DFT results

When SnS2 (hexagonal, P-3m1) is measured, the band gap is 2.3 eV. When SnS2 in Fd-3m is calculated with mTASK, the calculated band gap is 2.31 eV.
We ran PBEsol on AgNCO in R-3 and found that its calculated widest gap near the Fermi level is 2.875 eV and its calculated gap between filled and empty levels is 2.875 eV.